{"compound": "SbSe₃Si", "system": "neutral missing Sb atom in a sheet, 30-site supercell", "method": "DFT-r2SCAN", "theoretical width of the largest electronic gap close to EF [eV]": 1.524, "theoretical E_gap (HOMO-LUMO) [eV]": 0.000}
{"compound": "cobalt aluminum silicide (Co₃Al₃Si)", "space_group": "R3̄m", "system": "substitutional Bi on the Si site, 1 out of 4", "method": "DFT (LDA)", "density of states N(E) averaged over approximately EF ± 0.4 eV [states/eV per atom]": 0.643, "largest single-site spin moment (m_max) [μB]": 0.006}
{"compound": "scandium silver selenide (ScAgSe₂)", "space_group": "P3̄m1", "method": "DFT-r2SCAN", "G_Hill [GPa]": 21.70, "isotropic Young's modulus in the Voigt–Reuss–Hill (VRH) scheme [GPa]": 58.91, "elastic constant C11 [GPa]": 113.0, "elastic constant C12 [GPa]": 49.37, "elastic constant C13 [GPa]": 46.85, "elastic constant C33 [GPa]": 108.5}
{"compound": "Pr₂Pt₂In intermetallic", "space_group": "P4/mbm", "method": "PET-OMat-S (machine-learned potential)", "volume [Å³ per atom]": 24.5}
{"compound": "ordered Ga₀.₂₅Al₀.₇₅Sb", "space_group": "I4̄2m", "system": "neutral missing Al atom (site 2 of 2), 32-site supercell", "method": "DFT-HSE06", "theoretical width of the largest electronic gap close to EF [eV]": 0.934, "theoretical E_gap (HOMO-LUMO) [eV]": 0.000}
{"compound": "Nb₄S₂Se₂Ta", "space_group": "C2/m", "system": "(001) slab, 20.8 Å thick layer", "method": "DFT-HSE06", "density of states N(E) averaged over approximately EF ± 0.2 eV [states/eV per atom]": 0.337}
{"compound": "Ag2HfP2", "space_group": "C2/m", "method": "DFT-r2SCAN", "remark": "doubtful: the average over energy may be far from the value at the Fermi level itself, and can even change the other way", "density of states N(E) averaged over approximately EF ± 0.4 eV [states/eV per atom]": 0.111}
{"compound": "lanthanum copper oxide (LaCuO₃)", "space_group": "Pbcm", "system": "(010) slab, 12.6 Å thick layer", "method": "WC", "conduction band minimum below the vacuum level [eV]": 4.12}
{"compound": "CaZnSe2", "space_group": "Cmmm", "method": "WC", "highest Gamma-point phonon wavenumber of the calculated cell [cm⁻¹]": 248.5}
{"compound": "ScPt2Zn3", "space_group": "P6/mmm", "system": "neutral Sc vacancy, 36-atom cell", "method": "DFT-r2SCAN", "mean outward relaxation of the nearest neighbours around the defect [angstrom]": 0.033, "largest atomic shift in the host crystal [angstrom]": 0.043}
{"compound": "barium vanadium oxide (Ba₂V₅O₉)", "space_group": "P4/mmm", "system": "substitutional S on the O site (site 4 of 4), 1 out of 18", "method": "DFT-r2SCAN", "density of states N(E) averaged over approximately EF ± 0.4 eV [states/eV per atom]": 0.380}
{"compound": "InGa4Sb5", "space_group": "I-4", "method": "BEEF-vdW", "theoretical E_gap (HOMO-LUMO) [eV]": 0.000}
{"compound": "IO₄Rb", "space_group": "I4₁/a", "system": "(001) slab, 6.5 Å thick layer", "method": "SevenNet-0 (machine-learned potential)", "surface energy per unit area [J/m²]": 0.11}
{"compound": "francium potassium iodide (FrKI₂)", "space_group": "R3̄m", "method": "DFT-PBEsol", "bulk modulus B0 [GPa]": 11}
{"compound": "calcium manganese gallium oxide (Ca₂MnGaO₅)", "space_group": "Cm", "method": "DFT-r2SCAN", "density of states N(E) averaged over approximately EF ± 0.4 eV [states/eV per atom]": 0.068, "spin polarization near EF [%]": 100, "largest single-site spin moment (m_max) [μB]": 3.467}
{"compound": "TaNb2Si2", "space_group": "P4/mbm", "system": "(100) surface, 6.7 Å film", "method": "DFT-HSE06", "theoretical band-gap energy [eV]": 0.00}